DFT results

When an inhibitor layer of chlorotrimethylsilane (bound by SiMe3Cl + H* → SiC3H9* + HCl) on a-SiO2 (4.1 OH/nm²) (1.45 nm² cell) is calculated with ωB97M-V//r2SCAN+rVV10 (remark: r2SCAN+rVV10 missed its lab check on layers' densities and losses; one patch of a glass that a learned potential made; the slab has a lower form; this layer may not form), the saturation coverage, until sites run out or further molecules gain over 0.5 eV less than the first is 3.4 molecules per nm². When ring fragment cyclo[CH2CH2CH2CH2CH2CH2] adsorbed on the Al-terminated RuAl(100) facet is calculated with detailed balance with unit sticking on optB88-vdW//rev-vdW-DF2 (remark: the same calculation in rev-vdW-DF2 missed its lab check on binding energies), the log10(k_des/s⁻¹) at 200 °C is 9.8, the log10(k_des/s⁻¹) at 300 °C is 10.7 and the log10(k_des/s⁻¹) at 400 °C is 11.2. When a C atom (in C2H5; bonded to 3 H and C) of the adsorbed product of the step ZnEt2 → ZnEt* + Et* on clean Rh(111) (coverage 1.01 per nm²) is calculated with PBEsol ΔSCF on r2SCAN+rVV10 geometries (remark: not checked against measurements; the product may have lower forms), the ΔBE (C 1s, adsorbate-free surface WF added) vs. C bonded to 3 H and C in DEZn gas is -1.43 eV. When the perfect screw dislocation in C (space group Fd-3m) (Burgers vector 1/2⟨110⟩, line along ⟨110⟩, core structure: glide set, reconstructed with a double period, dipole array with cores 12 Å apart) is calculated with DFT (r2SCAN) (remark: the same calculation in HSE06 missed its lab check), the HOMO position above bulk Ev, bulk bandgap 4.38 eV is 0.08 eV and the lowest unoccupied state above the bulk valence band maximum, for a bulk band gap of 4.38 eV is 3.56 eV.